{"formula": "wurtzite AlN", "case": "N(i)-Y(Al) associate, charge 0, spin 1/2, about Cs symmetry, nucleus: Al with 4 N at 1.90 to 1.92 Å, 2.96 Å from the atom with the most spin", "xc": "HSE", "remark": "the isotropic part lacks core polarization", "principal ²⁷Al hyperfine value (smallest in size) [MHz]": -1.61, "principal ²⁷Al hyperfine value (middle in size) [MHz]": -2.59, "principal ²⁷Al hyperfine value (largest in size) [MHz]": -3.29}